At the PBEsol level, AuSbSe<sub>2</sub> [P3m1, No. 156] (in the AuSbS<sub>2</sub> lattice) shows an average nearest-neighbor distance ⟨d<sub>NN</sub>⟩ of 2.695 angstrom and a ⟨d⟩ from the Se site to its 4 NNs of 2.713 angstrom. According to PBE, ordered Sn<sub>0.125</sub>Si<sub>0.875</sub> [Pm, No. 6] (-1.5% biaxial strain parallel to (001), zero out-of-plane strain) has a strain energy of 5.899 meV per atom and an average in-plane normal stress (+ tensile, − compressive) of -2.943 GPa. According to HSE06+D3(BJ), AsGaInP [P3m1, No. 156] has a computed E<sub>g</sub>^dir of 0.665 eV. According to PBEsol, ordered Sn<sub>0.5</sub>Ge<sub>0.3</sub>Si<sub>0.2</sub> [Cm, No. 8] has a formation energy per atom of 0.08 eV atom⁻¹.